Simulation summary

Formula & Space group & Case & Theory & Remark & Result \\
\hline
hafnium nitride (HfN) & Fm$\bar{3}$m, no. 225 & migration of the Mg interstitial & r2SCAN meta-GGA & - & q$_{Bader}$(Mg) at the transition state 1.57 e; local magnetic moment on Mg in the transition state 0 μB; saddle-point relaxation volume 20.9 Å^3; nearest magnesium-nitrogen distance at the transition state 1.86 Å; nearest magnesium-hafnium distance at the transition state 2.24 Å \\
amorphous indium-gallium oxide (1:1 In:Ga) & - & O atom (bonded to 3 In and 1 Ga; to 3 In without the defect; 2.85 Å from the defect) at interstitial H (charge +1; as a hydroxyl; nearest metals Ga at 2.5 Å, In at 2.6 Å, Ga at 2.6 Å, Ga at 2.7 Å and In at 2.8 Å) & r2SCAN meta-GGA & such values missed their lab check; a learned potential made the glass; includes a lasting rearrangement of the glass & NQCC C_Q for ¹⁷O 1.97 MHz; electric field gradient asymmetry parameter 0.48 \\
monoclinic hafnia & P2$_1$/c, no. 14 & point defect Er$_\text{Hf}$, charge state -1, free-carrier scattering neglected, defect concentration 1 × 10²⁰ cm⁻³, directionally averaged & PBEsol (partly with r²SCAN force constants) + T-matrix and Boltzmann transport & the same calculation in r2SCAN missed its lab check on dopants that give free carriers; the host's anharmonic force constants fit less well than usual & lattice thermal conductivity κ$_L$ at 300 K in the mass-only approximation for defect scattering 13.1 W/(m·K) \\
underdense amorphous InGaZnO$_4$ of density 5.53 g/cm³ & - & In atom (neighbours O at 2.12, 2.15 and 2.17 Å; H at 1.78 Å; nearest metal Ga at 3.34 Å; 1.78 Å from the defect) at an O vacancy with one H 2.6 Å away (charge 0; as H on metal; the missing O was bonded to 4 In; the metals nearest to the vacant site are In at 2.1 Å, In at 2.2 Å, In at 2.6 Å, In at 2.7 Å and Ga at 3.6 Å) & HSE06 on r²SCAN geometries & a learned potential made the glass; this form is never the stable one in HSE06 & integrated s spin density within the atom's PAW sphere 0.024 electrons; l = 1 projected spin population in the atom's PAW augmentation sphere 0.062 electrons; d spin density integrated over the atom's PAW sphere 0.008 electrons \\
reaction Al(C2H5)(EtCp)* → Al(EtCp)* + C2H5* on Al/Ir-terminated IrAl(110) & - & - & harmonic transition-state theory on optB88-vdW//rev-vdW-DF2 & the same calculation in rev-vdW-DF2 missed its lab check on barriers; an adsorbate's ring lies on the surface, and has nearly left its metal; a much lower path may exist; no saddle was found on the path & log10(k$_f$/s⁻¹) at 200 °C 4.5; log10(k$_f$/s⁻¹) at 300 °C 6.3; log10(k$_f$/s⁻¹) at 400 °C 7.6 \\
amorphous 2:3:1 indium-gallium-zinc oxide & - & Ga atom (bonded to 4 O; 3.13 Å from the defect) at interstitial H (charge -1; as a hydroxyl; nearest metals Ga at 2.5 Å, In at 2.7 Å, Ga at 2.9 Å, In at 2.9 Å and Ga at 3.1 Å) & HSE06 on r²SCAN geometries & such values missed their lab check; a learned potential made the glass; metals trap two of the electrons, and in HSE06 such forms are almost never as stable as charge +1 & ⁷¹Ga quadrupolar coupling constant C_Q 20.8 MHz \\
an adatom of B on free-standing monolayer 2H-MoSe2 & - & - & HSE06 hybrid DFT & the same atoms are lower as another defect; such sites, shapes and spins missed their lab check & total spin magnetization for charge state +2 1 μB; nearest-neighbour B–Se distance in charge state +2 1.99 Å; perpendicular height of the B atom above the sheet's outermost atomic plane for q = +2 0.42 Å; q$_{Bader}$(B), charge state +2 0.55 e; total spin magnetization for charge state +1 0.0 μB; nearest-neighbour B–Se distance in charge state +1 1.98 Å \\
F_O in amorphous Ga-Zn oxide (Ga:Zn = 2:1) & - & averaged over sites & r2SCAN meta-GGA & a learned potential made the glass; not checked against measurements; a lower hop is often missed; one hop doesn't show how mobile it is & smallest single-hop migration energy barrier for F at charge +1 1.53 eV \\
rhombohedral LaAlO3 & R-3c & Mg on Al's site next to Si on Al's site, charge 0, atom: O with 1 Si at 1.75 Å, 1 Mg at 2.06 Å and 4 La at 2.53 to 2.86 Å, 1.7 Å from the defect & r2SCAN meta-GGA & - & ground-state Bader charge of O -1.54 e; Δq$_{Bader}$(O) relative to the pristine bulk 0.01 e \\
clean NiSi(010) surface (indexed in Pnma with b as the shortest axis) & - & surface Ni atom (bonded to 4 Si, and to C and Al of the adsorbate; 0.3 Å above the adsorbate-free surface's top heavy atom) beside intact adsorbed AlMe2(OiPr), adsorbate coverage of 0.44 per nm² & r²SCAN on r²SCAN+rVV10 geometries & the thin slab distorts; the surface is metastable, as it has a lower form; at best metastable, as a reacted form is lower & ground-state Bader charge of Ni -0.32 e; Bader charge of Ni with the core hole (hole charge included) 0.05 e \\
cyclic surface species [CCCHCHCH] on the Al termination of Ni$_2$Al$_3$(10$\bar{1}$1) & - & - & RPBE//rev-vdW-DF2 & the same calculation in rev-vdW-DF2 missed its lab check & energy of formation from CH$_4$(g) and H$_2$(g) 6.18 eV \\
Si-Ge bond breaking by H2O in the water-solvated SiH$_2$(GeH$_3$)-GeH$_3$ cluster model of SiGe & - & 6 additional explicit water molecules, pure water, associative mechanism & ωB97M-V/C-PCM//B3LYP-D4 & this method missed its lab check; in ωB97M-V/SMD it lies below a neighboring minimum, so is no barrier from that side & free energy of TS1 with respect to the isolated reactants at 25 °C (Si–O formation with 2 H transfers) 100.4 kJ/mol; ΔG‡ of TS3 (step with 2 H transfers) with respect to the separated reactants at 25 °C 100.3 kJ/mol \\
amorphous In-Ga oxide (In:Ga = 3:1) & - & O atom (neighbours In at 2.05 Å (which has 5 O), In at 2.11 Å (6 O), In at 2.12 Å (5 O)), defect-free, quenched sample 8, 1 eV broadening, energy scale calibrated to ZnO's measured peak & r²SCAN with half a core hole & such values missed their lab check; a learned potential made the glass & O K-edge XANES peak energy (peak 5 of 5) 546.4 eV \\
amorphous 1:2:1 indium-gallium-zinc oxide & - & In atom (neighbours O at 2.10, 2.12, 2.14, 2.22, 2.24 and 2.32 Å; nearest metal In at 3.07 Å; 2.73 Å from the defect) at interstitial H (charge +1; as a hydroxyl; nearest metals Zn at 2.4 Å, Ga at 2.4 Å, In at 2.6 Å, In at 2.6 Å and In at 2.7 Å) & HSE06 ΔSCF on r²SCAN geometries & not checked against measurements; a learned potential made the glass; without the cell's charged background, about 0.2 eV higher per unit of positive charge & In 3d BE shift vs. mean In BE of the defect-free film 0.16 eV \\
amorphous SiO2 with 4.1 OH per nm² & - & band of the bend of OH bonded to Si (mixed with the Si-O stretch of OH bonded to Si; the lower in wavenumber of 2 such; 2 modes per cell) at the reacting site after the step O-H* + SiMe3Cl → O-SiMe3* + HCl, 1.5 nm² cell & r²SCAN+rVV10 & one small patch, and a learned potential made the glass; the product may have lower forms & share of the assigned vibration in the band 41 % \\
Si(OH)$_3$-NHSiH$_3$ + H2O reaction in aqueous solution (Si–N cleavage, silicon nitride cluster model) & - & 4 additional explicit water molecules, pure water, associative mechanism & r²SCAN-D4/SMD//B3LYP-D4 & this method missed its lab check; in ωB97M-V/SMD it lies below a neighboring minimum, so is no barrier from that side & G(TS2) − G(separated reactants) for H transfer at 25 °C 65.2 kJ/mol; ΔG‡ of TS3 (step with 2 H transfers) with respect to the separated reactants at 25 °C 59.3 kJ/mol \\
the aqueous cleavage of the Si-C bond of SiF3-CH2Cl (a cluster model of a low-k film, as made or after a plasma) by F⁻ & - & 3 further explicit waters, etchant at 1 mol/L, associative path & ωB97M-V/SMD//B3LYP-D4 & this method missed its lab check & relative Gibbs energy of intermediate 1 (adduct, 25 °C, separated reactants = 0) -27.5 kJ/mol; Gibbs free energy of TS2 (Si–O bond formation) relative to the separated reactants at 25 °C -11.0 kJ/mol; free energy of intermediate 2 (an adduct) with respect to the isolated reactants at 25 °C -15.2 kJ/mol; ΔG$_{TS3}$ (relative to separated reactants, Si-C breaking, H transfer, T = 25 °C) 86.9 kJ/mol; Gibbs energy ΔG of the post-reactive complex relative to the reactants at infinite separation (25 °C) -131.0 kJ/mol \\
ordered Ga$_{0.875}$Al$_{0.125}$As & F$\bar{4}$3m, no. 216 & point defect C$_\text{As}$, ordered-alloy host, Wyckoff position 16e, coordinated by 1 Al and 3 Ga (mean bond length 2.45 Å) & r2SCAN meta-GGA & - & Bader charge on C for defect charge state q = -1 -1.79 e \\
interstitial H in non-crystalline In-Ga oxide of metal ratio In:Ga = 1:5 & - & realization no. 2 of the 180-atom cell & r²SCAN + transition-state theory & a learned potential made the glass; the activation energy is too high, to judge by measurements & lg(D / cm² s⁻¹) at 100 °C for q = +1 -19.1; lg(D / cm² s⁻¹) at 200 °C for q = +1 -15.4; lg(D / cm² s⁻¹) at 300 °C for q = +1 -13.0; lg(D / cm² s⁻¹) at 400 °C for q = +1 -11.4 \\
Ru2Al3 & I4/mmm & Br trapped at a vacancy of Ru, Br next to 4 Ru and 5 Al, one Al atom moved from its own site to a site of Ru & RPBE on rescaled r²SCAN geometries & not checked against measurements; the small cell strains the interstitial, raising its energy & E$_b$ of interstitial Br to the vacancy (no ZPE, E$_b$ > 0 for attraction) 4.08 eV; zero-point-corrected vacancy binding energy E$_{bind}$ of interstitial Br (ZPE from r2SCAN, positive when binding is favorable) 4.08 eV \\
Ga$_2$O$_3$ (amorphous) & - & O atom (bonded to 3 Ga; 3.12 Å from the defect) (the higher in coupling of 2 such) at an O vacancy (charge +2; the missing O was bonded to 3 Ga; nearest metals Ga at 1.7 Å, Ga at 2.0 Å, Ga at 2.8 Å, Ga at 3.3 Å and Ga at 3.3 Å) & LAK on r²SCAN geometries & such values missed their lab check; a learned potential made the glass; includes a lasting rearrangement of the glass & NQCC C_Q for ¹⁷O 5.92 MHz \\
near-interface Ge dangling bond backed by three Ge, GeO$_2$ on Ge(001) & - & 1.5 Å into the Ge from interface 2, total charge 0, reaction: Ge• + HF → Ge-F + H & RPBE & one path at one site in one model; the released atom ends up bonded, not free; not checked against measurements & forward activation energy 1.41 eV; reverse activation energy 0.32 eV; reaction energy 1.10 eV \\
unsupported (001) nanosheet comprising 6 cationic layers of m-ZrO$_2$ (P21/c) & - & (2×1) surface supercell, unpassivated, 1 Ba_Zr + 1 V_O per 54 Å², dopants in the central layers & r²SCAN+rVV10 & not checked against measurements; the doped film is only metastable & average bond-vector distortion on doping, cation layer 1 from the surface, two-face average 0.16 Å; average bond-vector distortion on doping, cation layer 2 from the surface, two-face average 0.30 Å; average bond-vector distortion on doping, cation layer 3 from the surface, two-face average 0.50 Å \\
(0001)-oriented wurtzite-phase ZnO, surface-hydroxylated to 5.6 bridging OH groups/nm² & - & surface O atom (bonded to H and 2 Zn; 0.2 Å above the adsorbate-free surface's top heavy atom) beside the adsorbed product of the step O-GaMe2* + H2O → O-GaMe(OH)* + CH4 (earlier: GaMe3 binds at O-H and loses Me as CH4), adsorbate coverage of 0.92 per nm² & r²SCAN ΔSCF on r²SCAN+rVV10 geometries & its lab check passed, but had no case like this; the slab has an unscreened polarization field; the product may have lower forms & relaxation contribution to the O 1s chemical shift with respect to the substrate peak 1.04 eV \\
SiO2 on Si0.75Ge0.25(001) strained to Si & - & Si dangling bond (backed by two Si and one Ge, a centre of the Pb family) with added SH near the interface, 0.9 Å into the Si0.75Ge0.25 from interface 1 & r2SCAN meta-GGA & one site in one model; its depth differs with its charge; this method missed its lab check & sulfur-hydrogen bond length, charge state 0 1.346 Å; harmonic S-H bond-stretching frequency, q = 0 2651 cm^-1; fundamental S-H stretch frequency (anharmonic), charge state 0 2555 cm^-1; harmonic S-D stretching-mode wavenumber in the 0 charge state 1904 cm^-1; anharmonic S-D stretch wavenumber at charge state 0 1854 cm^-1 \\
bare AlN(10-10) & - & F atom (bonded to C, and to Al of the surface; F-C 1.50 Å, F-surface Al 1.95 Å) of intact adsorbed hexafluoroacetylacetone (enol), coverage 1.08 per nm² & r²SCAN ΔSCF on r²SCAN+rVV10 geometries & not checked against measurements; at best metastable, as a reacted form is lower & F 1s binding energy minus that of F bonded to C in gaseous hexafluoroacetylacetone at 1.32 Å from its non-hydrogen neighbor -1.58 eV; initial-state part of the F 1s shift (relative to F bonded to C in gaseous Hhfac, 1.32 Å from its heavy neighbour) 0.48 eV; final-state (screening) part of the F 1s shift (relative to F bonded to C in gaseous Hhfac, 1.32 Å from its heavy neighbour) -2.06 eV \\
α-aluminum oxide & R$\bar{3}$c, no. 167 & (Ca$_\text{Al}$ + Cu$_\text{i}$) complex, charge +2, spin 1, about C1 symmetry, nucleus: Al with 6 O at 1.80 to 1.99 Å and 1 Cu at 2.27 Å, 2.27 Å from the atom with the most spin & PBEsol on HSE06 geometries & the isotropic part lacks core polarization & ²⁷Al isotropic hyperfine coupling constant -4.79 MHz; ²⁷Al anisotropic hyperfine constant b (A∥ = a + 2b) 0.65 MHz \\
InAlP2 & P-4m2 & Na on Al's site & DD-RSH-CAM & a charge may not be stable & trap level E$_t$ − E$_v$ (4+/2+) 0.08 eV; trap depth E$_c$ − E$_t$ (4+/2+) 2.30 eV; trap level E$_t$ − E$_v$ (2+/0) 0.30 eV; trap depth E$_c$ − E$_t$ (2+/0) 2.08 eV \\
amorphous indium-zinc oxide (5:1 In:Zn) & - & O atom (bonded to 4 In; 3.67 Å from the defect) at interstitial H (charge -1; as H on metal; nearest metals In at 1.7 Å, In at 1.8 Å, In at 2.7 Å, Zn at 3.4 Å and Zn at 3.6 Å) & r2SCAN meta-GGA & not checked against measurements; a learned potential made the glass; usually not the lowest form at this charge; without the cell's charged background, about 0.2 eV higher per unit of positive charge; with the core hole its sign may differ & initial-state chemical shift of the O 1s binding energy from its mean in the defect-free film -0.04 eV; O 1s BE shift (initial state only, same atom, defective minus pristine) -0.21 eV \\
(100) surface of Si$_{0.5}$Ge$_{0.5}$ with each dimer capped by OH at silicon and H at germanium, the groups alternating sides along the row & - & C atom (in C4F6; bonded to 2 C and F) of reacted hexafluorobutadiene (inserted into a surface Ge-Si bond), adsorbate coverage of 0.82 per nm² & r²SCAN ΔSCF on r²SCAN+rVV10 geometries & not checked against measurements; one random arrangement of the alloy; other products may be lower & initial-state part of the C 1s shift (relative to C bonded to 2 C and F in gaseous C4F6) -0.33 eV \\
the gas-phase ion-pair formation e⁻ + CoCp(C2Me2) → CoCp⁻ + MeC≡CMe⁺ + e⁻ & - & C2Me2: 2-butyne & ωB97M-V//ωB97X-D3(BJ) & not checked against measurements; a ground state's spin is unsure; a structure keeps a stray imaginary mode & 0 K thermochemical limit for the reaction 10.47 eV \\
gaseous NiMe2(cod) & - & name: (1,5-cyclooctadiene)dimethylnickel & binary-encounter-Bethe (BEB) theory on G0W0 levels//ωB97X-D3(BJ) & not checked against measurements & electron-impact TICS at 50 eV 30.5 Å²; electron-impact TICS at 70 eV 32.6 Å²; electron-impact TICS at 100 eV 32.1 Å²; electron-impact TICS at 200 eV 26.3 Å²; electron-impact TICS at 500 eV 16.1 Å²; electron-impact TICS at 1000 eV 9.94 Å² \\